DFT results

Cd1 Ge1 O7 Si2 (space group No. 5) | MACE-MPA-0 (machine-learned potential) (remark: without LO-TO splitting) | highest phonon wavenumber at q = 0 (without LO–TO splitting) 993 cm-1
In2Bi (space group P6/mmm) | PET-OMAD-S (machine-learned potential) (remark: without LO-TO splitting) | highest phonon wavenumber at q = 0 (without LO–TO splitting) 107 cm-1
Mo1 N2 Ti1 (space group No. 187) | WC (remark: without LO-TO splitting) | highest phonon wavenumber at q = 0 (without LO–TO splitting) 656 cm-1
1T-SnSe2 | PBE+D3 (remark: without LO-TO splitting) | highest phonon wavenumber at q = 0 (without LO–TO splitting) 238 cm-1
ordered CdSe0.2Te0.8 (space group No. 139) | PBEsol (remark: without LO-TO splitting) | highest phonon wavenumber at q = 0 (without LO–TO splitting) 143 cm-1
Fe3Al (space group Fm-3m) | r2SCAN (remark: without LO-TO splitting) | highest phonon wavenumber at q = 0 (without LO–TO splitting) 355 cm-1
Al1 As3 In2 (space group No. 44), on the lattice of In2GaAs3 | PBEsol (remark: without LO-TO splitting) | highest phonon wavenumber at q = 0 (without LO–TO splitting) 337 cm-1
Cd6 Se5 Te1 (space group No. 146) | PET-OMAD-S (machine-learned potential) (remark: without LO-TO splitting) | highest phonon wavenumber at q = 0 (without LO–TO splitting) 188 cm-1
W2MoGe3Si3 (space group Cm) | SevenNet-0 (machine-learned potential) (remark: without LO-TO splitting) | highest phonon wavenumber at q = 0 (without LO–TO splitting) 300 cm-1
ordered HgS0.5Se0.5 (space group No. 156), +2% uniaxial strain along [0001], other dimensions held | Stillinger-Weber (force field) (remark: without LO-TO splitting) | highest phonon wavenumber at q = 0 (without LO–TO splitting) 332 cm-1
Cr1 Fe2 Pt1 Ti4 (space group No. 160) | SevenNet-0 (machine-learned potential) (remark: without LO-TO splitting) | highest phonon wavenumber at q = 0 (without LO–TO splitting) 247 cm-1
C2 Si1 Zr1 (space group No. 186) | PBEsol (remark: without LO-TO splitting) | highest phonon wavenumber at q = 0 (without LO–TO splitting) 799 cm-1